DFT results

crystal  symmetry  case  method  remark  result  lab value
HfZrPt2Ga4  Amm2  at 12 GPa  GGA-PBEsol  -  volume per atom 15 Å³ per atom  -
orthorhombic Sr2MnO3  Immm  -  GAM  -  volume per atom 16 Å³ per atom  -
monoclinic Cd3BiClI2  Pm  -  GGA-PBEsol  -  enthalpy of formation -0.5 eV atom⁻¹  -
tetragonal YPtAuAg  I-4m2  +1% uniaxial strain along [001], other dimensions held  r²SCAN  -  mean nearest-neighbor separation 2.986 Å; smallest first-neighbour distance of silver 2.986 Å; longest Ag–neighbour distance in the first coordination sphere 2.996 Å  -
AlPd2Ga  Cmcm  -  HSEsol  -  density of states within about 0.2 eV of the Fermi energy 0.240 states/eV per atom  -
Pb4Se2STe  Cmmm  -  GGA-PBEsol  -  θ_D from elastic constants 203.4 K  -
rhombohedral ordered Ga0.8Al0.2P0.4Sb0.6  R3m  on the lattice of Ga4AlP2As3  r²SCAN  -  mean nearest-neighbor separation 2.365 Å; mean bond length between the Sb site and its 4 nearest neighbours 2.483 Å  -
orthorhombic K2CuI  Cmcm  -  SG4  without LO-TO splitting  highest-frequency Γ mode without LO–TO splitting 224 cm-1  -
trigonal Cd3Mg3S2Se4  P-3m1  -  GGA-PBEsol  -  B_0 72 GPa  -
rhombohedral IGZO (InGaZnO4)  R3m  -  HSEsol  -  theoretical smallest direct gap 2.841 eV  InGaZnO4 (R-3m): band gap 3.5 eV (single crystal)
orthorhombic ordered In0.2Ga0.2Al0.6As  Imm2  -  HSE  -  theoretical smallest direct gap 1.804 eV; hole eff. mass (directional harmonic avg.) 0.217 mₑ; VRH shear modulus G 41.23 GPa; Young's modulus E in the Hill approximation 103.7 GPa; Poisson's ratio (Voigt–Reuss–Hill average) 0.257; empirical-model Hv 6.226 GPa  -
monoclinic Mg3Zn3S2Se4  Cm  +1% uniaxial strain along [010]  GGA-PBEsol  -  E(ε) − E(0) 0.432 meV atom⁻¹; σ (uniaxial, tension positive) 0.598 GPa  -
tetragonal BaSnN2  I-42d  -  r²SCAN  -  volume per atom 19 Å³ per atom  -
orthorhombic Pb3SeTe2  Immm  -1% biaxial strain in the (001) plane  GFN1-xTB (tight binding)  -  volume per atom 28 Å³ per atom  -
orthorhombic Al3As2Sb  Imm2  +1.5% biaxial strain in the (010) plane  M08-HX  -  theoretical smallest direct gap 3.847 eV  -
Ca4TeSe3  Pm-3m  -  r²SCAN  -  crystal density 3.916 g/cm³; mean nearest-neighbor separation 3.030 Å; cell parameter a 6.060 Å; mean bond length between the Ca site and its 6 nearest neighbours 3.030 Å  -